1. amorphous HfO2 with 6.7 OH/nm², reaction HfCl4 → HfCl3* + Cl* at a full inhibitor layer of imidazole (bound by imidazole + OH* → C3H3N2* + H2O; 3.3 per nm²), 1.19 nm² supercell: optB88-vdW//r²SCAN+rVV10 (remark: not checked against measurements; from a constrained structure, not a true saddle; one patch of a glass that a learned potential made) ETS − E(separated reactants) -1.45 eV, energy barrier with respect to the adsorbed state 0.75 eV, inhibitor-induced shift in transition-state energy (inhibited minus uninhibited surface, each at its best site) 0.55 eV